Within r²SCAN+rVV10, the reaction C3H9OSi* + H* → C3H10OSi at a full inhibitor layer of (dimethylamino)trimethylsilane (bound by SiMe3(NMe2) + H* → SiC3H9* + C2H7N; 3.4 per nm²) on amorphous InGaZnO4 film surface with an areal OH density of 6.9/nm² (1.16 nm² surface unit cell) (remark: one patch of a glass that a learned potential made; the saddle may be that of another motion; the slab has a lower form) is found to have a d_TS(H–O) of the bond formed in the reaction of 0.97 Å, a d_TS(O–H) of the bond cleaved in the reaction of 2.71 Å, a d_TS(O–In) of the bond cleaved in the reaction of 2.29 Å, a d_TS(O–Ga) of the bond cleaved in the reaction of 3.08 Å, a lower bound for the imaginary normal-mode frequency of the first-order saddle point of 188 cm-1 and a zero-point vibrational energy correction to the reaction barrier of -0.02 eV.